DFT results

amorphous Ni₅₅W₄₅ with one Ni atom replaced by W, mean over sites | RPBE on r2SCAN geometries (remark: not checked against measurements; a learned potential made the glass; only 2 sites gave a value; sites were chosen for an easy hop of the host's atom) | E_bind to an adjacent Ni vacancy (> 0 for attraction) 0.00 eV
amorphous Ni₅₀Zr₅₀ with one Ni atom replaced by Be, mean over sites | RPBE on r2SCAN geometries (remark: not checked against measurements; a learned potential made the glass; only 2 sites gave a value; sites were chosen for an easy hop of the host's atom) | E_bind to an adjacent Ni vacancy (> 0 for attraction) -0.05 eV | ΔE‡ for the hop into a neighboring Ni vacancy 0.48 eV